Computed values

DFT-r2SCAN run on MnCoLiO₄ (space group P4₃22, tetragonal) finished: K0 = 161 GPa
r2SCAN+rVV10 run on Cs₂SiO₂S (space group C2/m, monoclinic), (110) slab finished: specific surface energy = 0.3 J/m2
r2SCAN+U+rVV10 run on W₃CuY₄Sr₈O₂₄ (space group I4/mmm, tetragonal) finished: mass density = 6.00 g cm⁻³, decomposition energy (negative if stable) = 85 meV/atom
DFT-r2SCAN run on CaGe (space group Cmcm) finished: rigidity modulus = 38 GPa, Young modulus = 91 GPa